Computed values

Within r²SCAN on HSE06 geometries, Ag on Zn's site next to a vacancy of Zn in wurtzite ZnO (space group P63mc) (charge 0, spin 1/2, about Cs symmetry, nucleus: O with 4 Zn at 1.97 to 1.98 Å, 2.98 Å from the atom with the most spin, mean of 2 alike) (remark: in a test radical the isotropic part was over 25% off the all-electron value) is found to have an a_iso(¹⁷O) of -4.06 MHz and a ¹⁷O anisotropic hfi parameter (A∥ − a)/2 of -6.76 MHz.

Substitutional F on the O site adjacent to substitutional La on the Hf site in hafnon (hafnium orthosilicate) (charge -1, spin 1/2, about Cs symmetry, nucleus: O with 1 Si at 1.64 Å and 2 Hf at 2.12 to 2.17 Å, 2.88 Å from the atom with the most spin) was studied in PBEsol on HSE06 geometries (remark: this charge is never the stable one), where its a_iso(¹⁷O) equals -64.3 MHz, its ¹⁷O anisotropic hfi parameter (A∥ − a)/2 equals -7.18 MHz, its CQ(¹⁷O) equals -2.45 MHz and its integrated spin magnetization in the atom's Voronoi volume equals 0.066 electrons.